First-principles data

Sr2Lu2S5 in Amm2 was studied in r²SCAN+rVV10 (remark: the crystal is unstable), where its decomposition energy for release of solid S equals 2.36 eV per S atom.
monoclinic lithium lanthanum orthosilicate in P2₁/c was studied in r2SCAN, where its ρ_calc equals 4.56 g cm⁻³, its decomposition energy (negative if stable) equals 6 meV/atom and its atomization energy per atom equals 6.30 eV/atom.
Within r2SCAN, orthorhombic SrRh₂B₂ in Fddd is found to have a ρ_calc of 6.94 g cm⁻³, a decomposition energy (negative if stable) of -39 meV/atom, an atomization energy per atom of 5.66 eV/atom and a DOS at the Fermi level of 0.18 per eV per atom.
tetragonal Ca₃Cu₂O₄Cl₂ in I4/mmm was studied in a test of r²SCAN's magnetic order (no splitting calculated), where its HSE06-calculated average altermagnetic (AM) splitting of opposite-spin bands equals 0.000 eV.
Within r²SCAN+U, cubic Rb₂TlMgF₆ in Fm3̄m is found to have an average volume per atom of 16.5 Å^3/atom.
Within r2SCAN, Ca3EuN2H2 in C2/m is found to have a heat of formation of -0.88 eV/atom.
cubic W₆Ni₈Be₁₅ in Fm3̄m was studied in r2SCAN, where its heat of formation equals -0.31 eV/atom.
Within r2SCAN, rhombohedral BaLaNiRuO₆ in R3 is found to have a largest site-resolved magnetic moment of 1.60 μB, a magnetization of 0.00 T and an energy advantage of parallel spin alignment over the best alternative arrangement of -29 meV per magnetic atom.